DFT results

SrBeAsH (space group P3m1, No. 156), neutral hydrogen self-interstitial (H_i), 36-atom supercell by DFT-LDA (remark: doubtful) => total spin magnetic moment of the cell 0.363 Bohr magnetons, largest on-site spin moment 0.036 Bohr magnetons
Ti2W7 (space group P-3m1, No. 164), tantalum at the tungsten position (Ta_W) (next to 4 Ti and 10 W), 1 in every 28 substituted by rev-vdW-DF2 => electronic density of states near the Fermi level (within about 0.4 eV) 0.743 states/eV per atom
SrCuAs (space group P-6m2), (11-20) surface, 6.2 Å film by GGA-PBEsol => E_surf 1.00 J/m²
PdAg8 (space group I4/mmm, No. 139), neutral vacant silver site (Va_Ag) (next to 10 Ag and 2 Pd), Pd-rich case, periodic cell with 27 atoms by SevenNet-l3i5 (machine-learned potential) => defect formation energy 0.89 eV
Ba2RhNi2 (space group R-3m), (11-20) surface, 4.2 Å film by HSE (remark: doubtful: it includes the strain energy of another functional's geometry) => E_surf 0.76 J/m²
Hf2ZrS3Se3 (space group P31m), neutral Se vacancy, 27-atom cell by r2SCAN+D3(BJ) => mean outward NN displacement Δr around the defect 0.314 angstrom, displacement d_max of the most displaced host atom 0.318 angstrom
YZn3 (space group Pnma, No. 62), (0 0 1) surface, 9.9 Å slab by r²SCAN => computed VBM–CBM gap 0.00 eV
Hf3S2SeTe3 (space group Cm, No. 8), neutral vacant hafnium site (Va_Hf) (next to 3 S, 2 Se and 1 Te), 27-atom supercell by r2SCAN+D3(BJ) (remark: doubtful: the cell, or its vacuum, may be too small for this result) => electronic density of states near the Fermi level (within about 0.4 eV) 0.037 states/eV per atom
Fe5PtPd4 (space group P4/mmm), (110) surface, 7.6 Å film by HSE => computed VBM–CBM gap 0.00 eV
YZnGa2 (space group P4/mmm, No. 123), lanthanum at the yttrium position (La_Y), 1 in every 8 substituted by GGA-PBEsol => ΔE_sub 0.69 eV
kesterite Cu2ZnGeTe4 by revM06 (remark: doubtful) => computed widest band gap in the vicinity of the Fermi level 2.271 eV, computed energy gap between occupied and unoccupied states 2.271 eV
Fe5RhPt2 (space group I4/mmm, No. 139) by BEEF-vdW => electronic density of states near the Fermi level (within about 0.4 eV) 1.078 states/eV per atom, spin polarisation in the vicinity of the Fermi level -30.68 %, largest on-site spin moment 2.776 Bohr magnetons